Simulation summary

Within optB88-vdW//rev-vdW-DF2, the reaction CHC(O)CHCCHC* → CCHCCHCO* + CH* on Ru(0001) (remark: the same calculation in rev-vdW-DF2 missed its lab check) is found to have a forward activation barrier from the adsorbed reactant of 0.30 eV.
Within r2SCAN+rVV10//rev-vdW-DF2, the reaction CNH2* → NH2* + C* on Al-terminated Al3Ti(110) (remark: the same calculation in rev-vdW-DF2 missed its lab check) is found to have a forward activation barrier from the adsorbed reactant of 0.99 eV.